Calculated properties

Si(100)-(2×1), with one OH and one H on each dimer, and every OH on the same side of the row, then modified (OH replaced by F: 0.8 per nm²), recoil ejection of SiF from the surface, kick along the outward normal to the group SiF as a whole, which has 3 Si-Si bonds to the surface and whose Si lies 2.11 Å below the highest atom, 1.18 nm² cell at 0 K, one trajectory after a recoil of 8.701 eV by r2SCAN molecular dynamics => magnetic moment summed over the atomic spheres of the SiF at 101.8 fs 0.00 Bohr magnetons, magnetic moment summed over the atomic spheres of the SiF at 128.8 fs 0.24 Bohr magnetons
F/SiO2(101) (α-cristobalite, F coverage 4.9 nm⁻²), recoil ejection of SiF from the surface, kick 50° from the outward normal at a random open azimuth to the group SiF as a whole, which has 3 Si-O bonds to the surface and whose Si lies 1.45 Å below the highest atom, 1.63 nm² cell at 0 K, one trajectory after a recoil of 29.55 eV by r2SCAN molecular dynamics => magnetic moment summed over the atomic spheres of the SiF at 90.76 fs 0.10 Bohr magnetons